DFT results

YZrGe [P4/nmm, No. 129] by MACE-MPA-0 (machine-learned potential) (remark: without LO-TO splitting) → highest zone-center phonon 223 cm-1